Computed values

## WMoS4 in P-6m2, Sb substituting for Mo, under -3% of biaxial strain in the (0001) plane, 1 in 4
PBE+D3(BJ) results
remark: doubtful: the moment doesn't fit the electron count, so bands are partly filled on this k-mesh
calculated gap between filled and empty levels: 0.000 eV

## Zr<sub>2</sub>HfS<sub>5</sub>Se in P3m1, As<sub>Se</sub>, 1 of 4 replaced
optB86b-vdW results
remark: doubtful: the moment doesn't fit the electron count, so bands are partly filled on this k-mesh
calculated gap between filled and empty levels: 0.000 eV